Computed values

We ran PBEsol on the (11-20) face of Li2UN2 (P-3m1, trigonal) (6.9 Å thick film) and found that its magnetic moment is 0.40 μB/atom.
We ran PBEsol on TiMnTe8 (P422, tetragonal) and found that its magnetic moment is 0.19 μB/atom.
When HoCuAs2 (P4/nmm, tetragonal) is calculated with HSE06, the magnetic moment is 0.99 μB/atom.
We ran PBEsol on MnFe2Al3 (P2/m, monoclinic) and found that its magnetic moment is 0.52 μB/atom.
When a (010) thin film of HfCo6Zn5 (parent-cubic {110} orientation, thickness of about 12 Å, with replacement of the outermost zinc by indium) is calculated with PBEsol (remark: doubtful), the magnetic moment is 0.04 μB/atom.
When the (10-10) face of MnFeAs (P-62m, hexagonal) (10.7 Å thick film) is calculated with PBEsol, the magnetic moment is 1.56 μB/atom.
We ran r2SCAN on the (110) face of NbRhSb (F-43m, cubic) (6.5 Å thick film) (remark: doubtful) and found that its magnetic moment is 0.11 μB/atom.
We ran v2-sregTM on the (110) surface of Fe2CoPd3 (P4/mmm) (7.5 Å film) and found that its magnetic moment is 1.53 μB/atom.
We ran HSE06 on the (101) face of Fe2CoB2 (P4/mbm, tetragonal) (3.8 Å thick film) and found that its magnetic moment is 1.41 μB/atom.
When the (11-20) face of KMnVF6 (P312, trigonal) (10.9 Å thick film) is calculated with r2SCAN, the magnetic moment is 0.78 μB/atom.
We ran HSE06 on BaFe2H6 (P6/mmm, hexagonal) and found that its magnetic moment is 0.61 μB/atom.
When the (10-10) face of GdNiAl (P-62m, hexagonal) (5.9 Å thick film) is calculated with HISS, the magnetic moment is 2.45 μB/atom.
When Ca2IrRhO6 (C2/m, monoclinic) is calculated with HSE06, the magnetic moment is 0.20 μB/atom.
We ran LDA on an ultrathin sheet of CuV2F12 (P-1, triclinic) (2 layers thick) and found that its magnetic moment is 0.07 μB/atom.
When a (010) thin film of Co5Pt6Cu (t_film ≈ 11 Å, surface ∥ parent {110}_tet, Ir replacing the outermost Co) is calculated with optB88-vdW, the magnetic moment is 0.56 μB/atom.
We ran WC on PuTa2Rh9 (P-3m1, trigonal) and found that its magnetic moment is 0.26 μB/atom.